Simulation summary

hafnium silicate [I4$_1$/amd], $\mathrm{Ti_{Hf}}$-$\mathrm{B_{Si}}$ complex, charge 0, spin 1/2, about Cs symmetry, nucleus: Ti with 8 O at 1.98 to 2.28 Å, part of the defect, 2.03 Å from the atom with the most spin
functional: PBEsol on HSE06 geometries
remark: not checked against measurements; a lower, rearranged state exists
e²qQ/h of ⁴⁷Ti: 34.2 MHz

magnesium oxide, $\mathrm{Ti_{Mg}}$-$\mathrm{Li_{Mg}}$ complex, charge 0, spin 1/2, about Cs symmetry, nucleus: Ti with 6 O at 1.97 to 2.13 Å, part of the defect and with the most spin
functional: PBEsol on HSE06 geometries
remark: not checked against measurements
e²qQ/h of ⁴⁷Ti: 30.7 MHz

hafnium oxide [Pca2$_1$], $\mathrm{Zr_{Hf}}$-$\mathrm{Ti_{Hf}}$ complex, charge -1, spin 1/2, about C1 symmetry, nucleus: Ti with 7 O at 2.03 to 2.39 Å, part of the defect and with the most spin
functional: PBEsol on HSE06 geometries
remark: not checked against measurements; the electron may be partly the host's own
e²qQ/h of ⁴⁷Ti: 50.8 MHz

antiferrodistortive strontium titanate, $\mathrm{Pd_{Ti}}$ defect, charge -1, spin 1/2, about C1 symmetry, nucleus: Ti with 6 O at 1.80 to 2.06 Å, 3.91 Å from the atom with the most spin
functional: DD-PBE0 on HSE06 geometries
remark: not checked against measurements; some of the distortion may be the host's own
e²qQ/h of ⁴⁷Ti: -26.2 MHz

monoclinic ZrO2 [P21/c], Sc on Zr's site next to Ti on Zr's site, charge 0, spin 1/2, about C1 symmetry, nucleus: Ti with 7 O at 1.81 to 2.44 Å, part of the defect, 4.21 Å from the atom with the most spin
functional: PBEsol on HSE06 geometries
remark: not checked against measurements; a lower, rearranged state exists
e²qQ/h of ⁴⁷Ti: 19.9 MHz

rutile (titanium dioxide), $\mathrm{Tc_{Ti}}$ defect, charge -1, spin 1, about D2h symmetry, nucleus: Ti with 6 O at 1.93 to 1.99 Å, 3.58 Å from the atom with the most spin, mean of 4 alike
functional: PBEsol on HSE06 geometries
remark: not checked against measurements
e²qQ/h of ⁴⁷Ti: -17.7 MHz

4H-silicon carbide [P6$_3$mc], $\mathrm{Ti_{Si}}$-$\mathrm{Cl_{C}}$ complex, 4H polytype, charge +1, spin 1, on the quasi-cubic site of C and the quasi-cubic site of Si, about Cs symmetry, nucleus: Ti with 4 C at 1.96 to 2.38 Å, 1 Cl at 2.41 Å and 1 Si at 2.63 Å, part of the defect and with the most spin
functional: r2SCAN on HSE06 geometries
remark: not checked against measurements; the ground state is unsure
e²qQ/h of ⁴⁷Ti: 51.8 MHz